Within PBEsol with a finer k-mesh on r2SCAN+rVV10 geometries, a short-circuited TaN(111)/Hf₀.₅Zr₀.₅O₂(001)/TaN(111) capacitor with a polar Pca2_1 film and Ta-terminated electrodes (8 cation planes thick, ordered alloy, rock-salt TaN strained to fit the film, abrupt single-domain model, polarization counted from cubic fluorite, with 1/2 H added for each outermost cation at its top interface, polarized toward the top interface) (remark: the same calculation in HSE06 missed its lab check; an electrode reconstructed) is found to have a φBn at the interface where P points from the electrode into the film of 0.84 eV, an electron SBH at the interface on the head side of the polarization vector of 0.87 eV, a p-type SBH (polarization away from the interface) of 3.23 eV and a hole barrier height for polarization directed toward the interface of 3.20 eV.